Simulation summary

InSiTe3 in P-31m, no. 162, Cu substitutional on In (Cu_In), 1/6 substitution
functional: mBEEF
theoretical largest energy gap near the Fermi level: 0.370 eV
theoretical HOMO-LUMO gap: 0.000 eV

FrPbBi in Imm2, no. 44
functional: optPBE-vdW
theoretical energy band gap: 0.29 eV